Computed values

Ba₂SrHfTi₂O₉ [Cmmm] | PBE | volume per atom 13.5 Å^3/atom